DFT results

Within HSE06 on r2SCAN geometries, an O atom (bonded to 3 In and 1 Ga; 2.89 Å from the defect) at interstitial H (charge +1; as a hydroxyl; nearest metals In at 2.6 Å, In at 2.7 Å, In at 2.8 Å, Ga at 2.8 Å and Zn at 2.9 Å) in InGaZnO4 (amorphous, quench rate = 270 K/ps) (remark: such values missed their lab check; a learned potential made the glass; includes a lasting rearrangement of the glass) is found to have a ¹⁷O quadrupole coupling C_Q (eQV_zz/h) of 2.16 MHz.

Within HSE06 on r2SCAN geometries, an O atom (bonded to 1 In, 1 Ga and 2 Zn; 3.57 Å from the defect) at interstitial H (charge -1; as a hydroxyl; nearest metals Zn at 2.4 Å, In at 2.7 Å, In at 2.8 Å, Ga at 2.8 Å and Ga at 3.0 Å) in a-In–Ga–Zn–O with cation ratio In:Ga:Zn = 1:3:2 (remark: such values missed their lab check; a learned potential made the glass; it may ionize in a larger cell; metals trap two of the electrons, and in HSE06 such forms are almost never as stable as charge +1; the sign means little, as η is near 1) is found to have a ¹⁷O quadrupole coupling C_Q (eQV_zz/h) of -2.42 MHz.